Computed values

When the O–Sn complex (O_i–Sn_In) in bixbyite indium oxide (charge 0, spin 1/2, on the In site with 6 O at a mean 2.19 Å, about C1 symmetry, nucleus: In with 6 O at 2.12 to 2.28 Å, 2.53 Å from the atom with the most spin) is calculated with HSE06 (remark: this charge is never the stable one), the quadrupole coupling eQVzz/h of ¹¹⁵In is 165 MHz, the field-gradient asymmetry η is 0.84, the net spin on the atom (in its Voronoi cell) is 0.003 electrons, the net s spin on the atom (in its PAW sphere) is -0.004 electrons, the net p spin on the atom (in its PAW sphere) is -0.001 electrons and the net d spin on the atom (in its PAW sphere) is 0.004 electrons. When Mg on Zn's site next to W on In's site in InGaZnO4 in P2/m (Ga and Zn ordered in rows, charge +1, spin 1, on the In site with 6 O at a mean 2.19 Å, about C1 symmetry, nucleus: In with 6 O at 2.14 to 2.23 Å, 3.34 Å from the atom with the most spin) is calculated with HSE06 (remark: sensitive to the k-mesh), the quadrupole coupling eQVzz/h of ¹¹⁵In is 155 MHz, the field-gradient asymmetry η is 0.63, the net spin on the atom (in its Voronoi cell) is 0.017 electrons, the net s spin on the atom (in its PAW sphere) is 0.016 electrons, the net p spin on the atom (in its PAW sphere) is 0.005 electrons and the net d spin on the atom (in its PAW sphere) is 0.001 electrons.